DFT results

Within G0W0 from r2SCAN, Rb₄Ge(P₂S₆)₂ [C2/c, no. 15] (on the r2SCAN+rVV10 structure) is found to have a calculated band-gap energy of 4.01 eV. When Rb4Ge(P2S6)2 (monoclinic) is measured, the band gap is 3.0 eV.